Simulation summary

Q: What does vdW-DF-cx give for phosphonium bromide in P4/nmm, tetragonal?
A: The theoretical maximum bandgap in the neighbourhood of the Fermi energy is 4.099 eV and the theoretical energy gap between occupied and unoccupied states is 4.099 eV.

Task: estimate the GFN1-xTB (tight binding) result for In7HgP4As4 in P1 (middle pair) (remark: doubtful: the cell, or its vacuum, may be too small for this result).
Answer: pair interaction energy E$_{int}$ (negative values indicate attraction) 0.284 eV

Q: What does PBEsol give for a neutral scandium vacancy defect (site 2 of 3) in Sc$_{5}$ZrSb$_{6}$ in C2/m, monoclinic (48-atom cell, from the pure elements)?
A: The defect formation enthalpy ΔH$_{f}$ is 3.04 eV.

Task: estimate the r2SCAN result for the (11-20) surface of CsLi2BiBr6 in R-3 (6.9 Å film).
Answer: theoretical bandgap energy 3.29 eV

Task: estimate the PBEsol result for MnFeGa in I4mm, tetragonal (remark: doubtful).
Answer: density of states N(E) averaged over approximately E$_{F}$ ± 0.4 eV 0.872 states/eV per atom, spin polarization ratio near the Fermi energy 11.27 % and largest atomic spin magnetic moment 0.765 μB

Task: estimate the HSE12 result for PtPdAuBi in F$\bar{4}$3m, cubic (remark: doubtful).
Answer: density of states N(E) averaged over approximately E$_{F}$ ± 0.4 eV 0.288 states/eV per atom

Task: estimate the r2SCAN result for a neutral sulfur vacancy defect (site 1 of 2) in RbKSc$_{2}$S$_{4}$ in P$\bar{6}$m2, hexagonal (32-atom cell).
Answer: total spin magnetic moment of the cell 0.016 μB and largest atomic spin magnetic moment 0.002 μB

Task: estimate the r2SCAN result for nitrogen substituting for carbon in Ti$_{3}$PtC$_{2}$ in P6$_{3}$/mmc, hexagonal (1 in 16).
Answer: energy of substitution -1.96 eV

Task: estimate the HISS+SOC result for a (11$\bar{2}$0)-oriented film of CsPtF$_{6}$ (about 8 Å thick (on the ordered crystal's own axes)).
Answer: WF 9.19 eV

Q: What does MEAM (force field) give for TiV3 in Cmcm (remark: doubtful: it relaxed to a cell whose proportions differ from the given one's by over 8%; without LO-TO splitting)?
A: The ω$_{max}$(Γ) is 351 1/cm.

Q: What does HISS give for a (11$\bar{2}$0)-oriented surface of Ta$_{3}$TiC$_{4}$ in R$\bar{3}$m, rhombohedral (7.8 Å film)?
A: The WF is 3.98 eV.

Task: estimate the r2SCAN result for a (010)-oriented surface of InAl$_{4}$PAs$_{4}$ in Cm, monoclinic (8.1 Å film).
Answer: γ$_{surf}$ 0.80 J/m²

Q: What does r2SCAN give for SrTi$_{4}$O$_{8}$ in R$\bar{3}$m, rhombohedral?
A: The density of states N(E) averaged over approximately E$_{F}$ ± 0.4 eV is 0.575 states/eV per atom.

Q: What does PBEsol+DMFT give for MgV$_{2}$O$_{4}$ in I4$_{1}$/amd, tetragonal (remark: not the ground state)?
A: The max. long-lived d moment (PM state) is 1.923 μB and the largest instantaneous d-shell magnetic moment is 2.142 μB.

Q: What does r2SCAN+D3(BJ) give for an isolated sheet of CaZnAsCl in R$\bar{3}$m, rhombohedral (2 layers)?
A: The theoretical bandgap energy is 1.37 eV.

Q: What does PBEsol give for an isolated sheet of Sr$_{2}$ZnO$_{2}$I$_{2}$?
A: The IP is 5.15 eV.

Task: estimate the r2SCAN result for selenium substituting for phosphorus in HfZrAsP in P6$_{3}$mc, hexagonal (1 in 8).
Answer: a-axis lattice constant 3.753 angstrom, lattice constant c 12.61 angstrom, ⟨d$_{NN}$⟩ (dopant site, 6-fold coordination) 2.691 angstrom and volume change per atom 0.743 %

Q: What does PBEsol give for a (101)-oriented surface of V$_{4}$MoIr$_{5}$ in P4/mmm, tetragonal (10.8 Å film)?
A: The theoretical bandgap energy is 0.00 eV.

Q: What does PBEsol give for Ba4Te3Se in Im-3m?
A: The hole effective mass (harmonic mean over directions) is 0.259 m_e, the Voigt–Reuss–Hill shear modulus is 18.91 GPa, the E$_{VRH}$ is 48.63 GPa, the highest phonon frequency at q = 0 for the cell used in the calculation is 110.9 1/cm, the isotropic Poisson ratio (VRH) is 0.286 and the longitudinal wave velocity of the polycrystalline aggregate is 3.227 km/s.

Q: What does r2SCAN+D3(BJ)-ATM give for Al substituting for Ga in Rh7Ga in Fm-3m (1 in 4)?
A: The energy of substitution is -0.83 eV.

Q: What does r2SCAN+rVV10 give for the (001) surface of Pd6NiIn5 in Immm (12.9 Å film)?
A: The WF is 4.51 eV.

Task: estimate the r2SCAN result for a (100)-oriented surface of bismuth phosphate in Cmcm, orthorhombic (10.5 Å film).
Answer: γ$_{surf}$ 0.51 J/m²

Q: What does optB88-vdW give for a neutral tungsten-on-tellurium antisite defect (site 1 of 2) in NbW$_{2}$S$_{4}$Te$_{2}$ in P1, triclinic (36-atom cell)?
A: The density of states N(E) averaged over approximately E$_{F}$ ± 0.4 eV is 0.293 states/eV per atom.

Task: estimate the r2SCAN result for a neutral Sb-on-As antisite (site 4 of 4) in Ga6PAs4Sb in Pm (24-atom cell).
Answer: theoretical maximum bandgap in the neighbourhood of the Fermi energy 0.346 eV and theoretical energy gap between occupied and unoccupied states 0.346 eV